Q: What does r2SCAN meta-GGA give for the neutral Pt vacancy (next to 10 Pt and 2 Sb) in Pt7Sb (space group Fm-3m) (periodic cell with 32 atoms)?
A: The average outward displacement of the defect's nearest neighbors is -0.071 Å and the displacement d_max of the most displaced host atom is 0.166 Å.

Q: What does r2SCAN meta-GGA give for the neutral Sn vacancy in SnLa4SbSe2 (space group P2/m) (periodic cell with 32 atoms)?
A: The average outward displacement of the defect's nearest neighbors is 0.043 Å and the displacement d_max of the most displaced host atom is 0.057 Å.